DFT results

BiTeS₂ (C2)
functional: GW (G0W0 from PBEsol)
theoretical band gap: 0.89 eV